Calculated properties

## Ir-Cu-Zn-Ga compound IrCuZnGa [#119], (100)-oriented surface, 7.6 Å film
HSE06 results
electronic density of states near the Fermi level (within about 0.2 eV): 0.291 states/eV per atom

## TiV6Mn2 [C2/m], (100) surface, 17.6 Å film
r2SCAN results
electronic density of states near the Fermi level (within about 0.2 eV): 1.064 states/eV per atom

## silver oxide Ag₃O₄ [#14], (010)-oriented surface, 9.2 Å film
PBEsol results
electronic density of states near the Fermi level (within about 0.2 eV): 0.605 states/eV per atom

## Ba-Sr-Zn-Al compound BaSrZnAl [#160], (112̄0)-oriented surface, 4.5 Å film
LDA results
electronic density of states near the Fermi level (within about 0.2 eV): 1.156 states/eV per atom

## V5Ni [Cmmm], (010) surface, 18.1 Å film
v2-sregTM results
electronic density of states near the Fermi level (within about 0.2 eV): 1.360 states/eV per atom

## Sc-Pd-Ga compound ScPdGa [#189], (101̄0)-oriented surface, 6.3 Å film
r2SCAN results
electronic density of states near the Fermi level (within about 0.2 eV): 0.822 states/eV per atom

## TiCoAl [Cmcm], (001) surface, 10.0 Å film
optB86b-vdW results
electronic density of states near the Fermi level (within about 0.2 eV): 0.933 states/eV per atom

## ScCuB [Cmcm]
PBEsol results
electronic density of states near the Fermi level (within about 0.2 eV): 0.361 states/eV per atom
isotropic shear modulus μ (Hill approximation): 93.59 GPa
aggregate Young's modulus Y (VRH): 230.9 GPa
Hill-averaged Poisson ratio: 0.234
vL (polycrystal): 7.056 km/s
transverse acoustic velocity vT in polycrystalline form: 4.159 km/s

## Fe-Ir-Al compound Fe₂IrAl₃ [#123], (101)-oriented surface, 11.0 Å film
r2SCAN results
remark: doubtful
electronic density of states near the Fermi level (within about 0.2 eV): 0.486 states/eV per atom
spin polarization near the Fermi level: -9.25 %
maximum spin magnetic moment on a single atom: 3.004 μB

## Sr-Zn-Ga compound SrZnGa₂ [#63], (110)-oriented surface, 8.5 Å film
r2SCAN+D3(BJ) results
electronic density of states near the Fermi level (within about 0.2 eV): 0.324 states/eV per atom

## Sc-Ti-Ga compound ScTi₂Ga₄ [#139], (101)-oriented surface, 12.5 Å film
BEEF-vdW results
electronic density of states near the Fermi level (within about 0.2 eV): 0.969 states/eV per atom

## barium titanium oxide Ba₃Ti₂O₆ [#139], (101)-oriented surface, 3.9 Å film
PBEsol results
electronic density of states near the Fermi level (within about 0.2 eV): 1.006 states/eV per atom

## La-Co-Pd compound La₆Co₂Pd, (112̄0)-cut slab, about 14 Å thick ({10-10} on the underlying hexagonal axes)
HSE06 results
electronic density of states near the Fermi level (within about 0.2 eV): 0.884 states/eV per atom

## TiAl [Pmma], (010) surface, 9.7 Å film
AM05 results
electronic density of states near the Fermi level (within about 0.2 eV): 1.195 states/eV per atom

## magnesium rhodium silicide MgRhSi₂ [#63], (010)-oriented surface, 8.9 Å film
LDA results
electronic density of states near the Fermi level (within about 0.2 eV): 0.338 states/eV per atom

## W-Ru-Ni compound WRuNi₂ [#139]
WC results
electronic density of states near the Fermi level (within about 0.2 eV): 1.101 states/eV per atom
avg. Fermi velocity vF: 2.446 10⁵ m/s

## Ba-Ni-Ga compound BaNi₃Ga₂ [#2], (100)-oriented surface, 8.2 Å film
HSE06 results
electronic density of states near the Fermi level (within about 0.2 eV): 0.392 states/eV per atom

## PdAu4Ag3, (100) film, about 10 Å thick ({110} on the underlying tetragonal axes)
HISS results
electronic density of states near the Fermi level (within about 0.2 eV): 0.180 states/eV per atom

## scandium indium sulfide Sc₈InS₄ [#87], (101)-oriented surface, 10.3 Å film
r2SCAN results
electronic density of states near the Fermi level (within about 0.2 eV): 0.805 states/eV per atom

## Sc-Pt-Ag-Zn compound ScPtAgZn [#216], (110)-oriented surface, 11.3 Å film
r2SCAN+rVV10+SOC results
electronic density of states near the Fermi level (within about 0.2 eV): 0.427 states/eV per atom

## ordered Mg₀.₅Zn₀.₅Sc [#99], (110)-oriented surface, 6.6 Å film
PBEsol results
electronic density of states near the Fermi level (within about 0.2 eV): 1.165 states/eV per atom

## LaNiAgSi2 [P4/nmm]
r2SCAN+rVV10 results
electronic density of states near the Fermi level (within about 0.2 eV): 0.326 states/eV per atom

## SbVS4 [P2/m], sheet, 3 layers
r2SCAN+rVV10 results
remark: doubtful
electronic density of states near the Fermi level (within about 0.2 eV): 0.335 states/eV per atom

## VW [P4/nmm], (101) surface, 8.2 Å film
HSE06 results
electronic density of states near the Fermi level (within about 0.2 eV): 0.465 states/eV per atom

## Sc-V compound ScV₂ [#139]
OFR2 results
electronic density of states near the Fermi level (within about 0.2 eV): 0.906 states/eV per atom
avg. Fermi velocity vF: 2.845 10⁵ m/s

## Ag-Zn-In compound Ag₂ZnIn [#139]
HSE06 results
electronic density of states near the Fermi level (within about 0.2 eV): 0.247 states/eV per atom
avg. Fermi velocity vF: 12.40 10⁵ m/s

## yttrium gallium telluride Y₂GaTe [#166]
r2SCAN results
electronic density of states near the Fermi level (within about 0.2 eV): 0.402 states/eV per atom
avg. Fermi velocity vF: 5.348 10⁵ m/s
isotropic shear modulus μ (Hill approximation): 30.18 GPa
aggregate Young's modulus Y (VRH): 77.80 GPa
elastic stiffness constant C11: 94.42 GPa
elastic stiffness constant C12: 37.63 GPa

## Ir-Zn-In compound IrZnIn₂ [#194], (0001)-oriented surface, 8.6 Å film
HSE06 results
electronic density of states near the Fermi level (within about 0.2 eV): 0.384 states/eV per atom

## MnRu2As [Fm-3m]
LDA results
electronic density of states near the Fermi level (within about 0.2 eV): 0.638 states/eV per atom
avg. Fermi velocity vF: 3.093 10⁵ m/s
spin polarization near the Fermi level: 84.70 %
maximum spin magnetic moment on a single atom: 3.158 μB

## Cr-Co compound CrCo₂ [#63]
HSE06 results
electronic density of states near the Fermi level (within about 0.2 eV): 0.629 states/eV per atom

## Ru-Co-Ni-Al compound RuCo₂Ni₃Al₆ [#10], (100)-oriented surface, 18.1 Å film
MS-PBEl results
electronic density of states near the Fermi level (within about 0.2 eV): 0.380 states/eV per atom
spin polarization near the Fermi level: 14.93 %
maximum spin magnetic moment on a single atom: 0.978 μB

## Fe-Co compound Fe₂Co [#69], (001)-oriented surface, 11.9 Å film
r2SCAN results
electronic density of states near the Fermi level (within about 0.2 eV): 0.553 states/eV per atom
spin polarization near the Fermi level: -53.78 %
maximum spin magnetic moment on a single atom: 2.855 μB